Simulation summary

[r2SCAN+U] calcium magnesium cobalt oxide (CaMg14CoO16) (P4/mmm): ΔE_hull = 37 meV atom⁻¹, mass density = 3.74 g/cc
[r2SCAN+U+rVV10] potassium manganese iron chloride (KMnFeCl6) (P312): ⟨V_Bader⟩(K) = 21.6 Å^3, ⟨V_Bader⟩(Mn) = 11.2 Å^3, ⟨V_Bader⟩(Fe) = 9.2 Å^3, ⟨V_Bader⟩(Cl) = 31.8 Å^3